Simulation summary

wurtzite InAs (space group P6_3mc); the relaxation of a second structure type (r²SCAN+rVV10); computed functional's gap in the rock-salt form: 0.00 eV